[DFT (r2SCAN)] IrAl₃ in P6₃/mmc, Na3As-type structure, in shear on (11-20) along [1-100], other stresses relaxed: distance between the Ir-Al neighbours that the load stretches most (at 17.5% shear strain) = 3.292 Å, distance between the Ir-Al neighbours that the load stretches most (at 18.7% shear strain) = 3.330 Å, distance between the Ir-Al neighbours that the load stretches most (at 19.2% shear strain) = 3.356 Å, distance between the Ir-Al neighbours that the load stretches most (at 19.7% shear strain) = 3.386 Å, distance between the Ir-Al neighbours that the load stretches most (at 20.1% shear strain) = 3.554 Å, distance between the Ir-Al neighbours that the load stretches most (at 21% shear strain) = 3.619 Å